Computed values

* ZnCuNiTi (space group F-43m): DFT-PBEsol (remark: without LO-TO splitting) top zone-centre optical mode 264 cm-1
* Al4GaInN2As4 (space group Cm): DFT (r2SCAN) formation energy per atom -0.43 eV atom⁻¹